DFT results

| Formula | Case | Functional | Total Hirshfeld charge on the first reactant's atoms [e] | Net spin population on the first reactant's atoms |
|---|---|---|---|---|
| an intermediate of the gas-phase ligand exchange Rh(CH3)3F3 + Al(CH3)3 → Rh(CH3)4F2 + Al(CH3)2F | doublet, whose only reacting bonds are the old Al-C and the new Al-F, off the path | ωB97X-D3(BJ) | -0.27 | 0.01 |